Computed values

1. Mo segregated at the Σ9 (114)[1-10] symmetric tilt grain boundary in fcc Rh, Γ = 1/1.23 atoms/nm²: r2SCAN (remark: not checked against measurements; the host has moments that may be an artifact; the fracture surfaces are metastable) free-surface segregation energy from a substitutional site in bulk Rh (negative if bound) (solute at its most stable site on either fracture surface) -0.47 eV